First-principles data

Pt on the Mg site (Pt_Mg) in rock-salt MgO (charge 0, spin 1, about Oh symmetry, nucleus: Mg with 6 O at 2.02 to 2.11 Å, 4.25 Å from the atom with the most spin, mean of 6 alike) was studied in PBEsol on HSE06 geometries, where its ²⁵Mg nuclear quadrupole coupling constant equals -2.91 MHz and its ∫(ρ↑ − ρ↓) dV over the atom's Voronoi cell equals 0.010 electrons.
The Mg–N complex (Mg_Hf–N_O) in ordered Hf0.5Zr0.5O2 [Pc] (polar orthorhombic phase, Hf and Zr in alternate (001) planes, charge +2, spin 1/2, on the O site with 2 Hf and 1 Zr at a mean 2.11 Å, about C1 symmetry, nucleus: Mg with 6 O at 1.93 to 2.33 Å and 1 N at 2.30 Å, part of the defect, 2.3 Å from the atom with the most spin) was studied in r2SCAN on HSE06 geometries, where its ²⁵Mg nuclear quadrupole coupling constant equals 12.5 MHz and its ∫(ρ↑ − ρ↓) dV over the atom's Voronoi cell equals 0.004 electrons.
Within DD-PBE0 on HSE06 geometries, the Hf–Mg complex (Hf_Si–Mg_Si) in α-quartz O2Si (charge -1, spin 1/2, about C1 symmetry, nucleus: Mg with 4 O at 1.83 to 2.03 Å, part of the defect, 2.03 Å from the atom with the most spin) (remark: HSE06, which gave the structure, may spread the hole too far) is found to have a ²⁵Mg nuclear quadrupole coupling constant of -22.5 MHz and a ∫(ρ↑ − ρ↓) dV over the atom's Voronoi cell of -0.006 electrons.
Within PBEsol on HSE06 geometries, Mg on Si's site next to Sc on Si's site in 4H-SiC [P63mc] (4H polytype, charge +1, spin 2, on the hexagonal site of Si and the quasi-cubic site of Si, about Cs symmetry, nucleus: Mg with 4 C at 2.09 to 2.15 Å, part of the defect, 5.08 Å from the atom with the most spin) (remark: the ground state is unsure; not a gapped ground state in this method) is found to have a ²⁵Mg nuclear quadrupole coupling constant of 0.12 MHz and a ∫(ρ↑ − ρ↓) dV over the atom's Voronoi cell of 0.131 electrons.
Mg on Ga's site next to interstitial H in zinc-blende GaAs [F-43m] (charge -1, spin 1/2, about Cs symmetry, nucleus: Mg with 1 H at 2.08 Å and 4 As at 2.53 to 2.58 Å, part of the defect, 2.08 Å from the atom with the most spin) was studied in r2SCAN on HSE06 geometries (remark: this charge is never the stable one; not fully relaxed), where its ²⁵Mg nuclear quadrupole coupling constant equals 4.30 MHz and its ∫(ρ↑ − ρ↓) dV over the atom's Voronoi cell equals 0.029 electrons.